DFT results

Within r2SCAN+rVV10, In-doped anatase TiO2 with 1 In on the Ti sublattice and 1 Li at interstitial sites per 16 f.u. (lowest arrangement found, stress-free, space group Pm, the ideal anatase cell's axes a ≤ b) (remark: not checked against measurements; functionals give different space groups; includes local shifts around the defects) is found to have an avg. Ti polar shift ∥ a of 0.005 Å, an average Ti polar off-centering along b of 0.000 Å and a site-averaged Ti polar displacement δc of 0.001 Å.
Zr-substituted perovskite PbTiO3 (4 Zr on Ti sites per 8 formula units) (one quasi-random cell, stress-free, space group Cc, pseudocubic axes a ≤ b ≤ c) was studied in r2SCAN+rVV10 (remark: not checked against measurements; includes local shifts around the defects), where its avg. Ti polar shift ∥ a equals 0.085 Å, its average Ti polar off-centering along b equals 0.201 Å and its site-averaged Ti polar displacement δc equals 0.201 Å.
Within PBEsol, Na/Nb co-doped BaTiO3 perovskite (2 Na replacing Ba and 2 Nb replacing Ti per 8 f.u.) (one quasi-random cell, stress-free, space group Cm, pseudocubic axes a ≤ b ≤ c) (remark: not checked against measurements; includes local shifts around the defects) is found to have an avg. Ti polar shift ∥ a of 0.067 Å, an average Ti polar off-centering along b of 0.067 Å and a site-averaged Ti polar displacement δc of 0.159 Å.
Within PBEsol, a Ruddlesden-Popper Sr5Ti4O13 supercell (2 f.u.) in which Pb replaces 1 of the Sr atoms (stress-free, space group P1, the ideal Ruddlesden-Popper cell's axes a ≤ b) (remark: not checked against measurements; includes local shifts around the defects) is found to have an avg. Ti polar shift ∥ a of 0.014 Å, an average Ti polar off-centering along b of 0.016 Å and a site-averaged Ti polar displacement δc of 0.007 Å.